Simulation summary

## Si(100)-(2×1):H surface (one H per dimer atom) after substitution of Cl for H at 5.1 sites/nm², recoil ejection of SiCl from the surface, 9.554 eV of recoil energy imparted along the outward normal to the entire SiCl moiety, attached via 3 Si–Si bonds with its Si lying 1.93 Å beneath the topmost atom, 1.18 nm² simulation cell, 0 K, single run
r2SCAN molecular dynamics results
net restoring force F acting on the recoiling SiCl at 121.74 fs: 0.86 eV/Å
net restoring force F acting on the recoiling SiCl at 161.34 fs: 0.35 eV/Å

## Si0.5Ge0.5(100)-(2×1):Cl surface with one Cl bonded to each dimer atom, recoil ejection of SiCl from the surface, kick along the outward normal to the group SiCl as a whole, which has 1 Si-Si and 2 Si-Ge bonds to the surface and whose Si lies 2.05 Å below the highest atom, 1.22 nm² cell at 0 K, one trajectory after a recoil of 7.958 eV
r2SCAN molecular dynamics results
net restoring force F acting on the recoiling SiCl at 125.78 fs: 0.52 eV/Å
net restoring force F acting on the recoiling SiCl at 156.07 fs: 0.38 eV/Å
net restoring force F acting on the recoiling SiCl at 190.86 fs: 0.20 eV/Å